First-principles data

Calculations on holes in ScTaO4 (C2/c) with r2SCAN + SOC yield a peak τ-scaled power factor σS²/τ at 300 K of 14 ×10¹⁰ W/(m K² s), a peak τ-scaled power factor σS²/τ at 600 K of 26 ×10¹⁰ W/(m K² s) and a peak τ-scaled power factor σS²/τ at 900 K of 33 ×10¹⁰ W/(m K² s).